First-principles data

When the reaction O-H* + AlMe2(OiPr) → O-AlMe2* + iPrOH (first ligand exchange) on low-cristobalite SiO₂(101) carrying 4.9 single (Q³) SiOH groups per 100 Å² (1.63 nm² cell) is calculated with r2SCAN+rVV10, the theoretical band gap of the thin slab before the reaction step (surface states included) is 6.71 eV, the theoretical band gap of the thin slab at the transition state (surface states included) is 5.33 eV and the theoretical thin-slab band gap with surface states for the product surface after any gaseous product has desorbed is 4.85 eV.
When one lithium atom on an unsupported 1H-phase MoS₂ monolayer with one sulfur vacancy on the upper side is calculated with HSE06+rVV10 on r2SCAN+rVV10 geometries (remark: the same calculation in r2SCAN+rVV10 missed its lab check), the binding energy at the most stable site, relative to the free atom (positive = bound) is 2.89 eV, the saddle-point energy for passing through, measured from the free-atom limit is 1.80 eV, the energy of the most strongly bound site measured from the adatom state on the pristine sheet is -0.97 eV and the transition-state energy for passing through the sheet, relative to an adatom on the pristine sheet is 3.72 eV.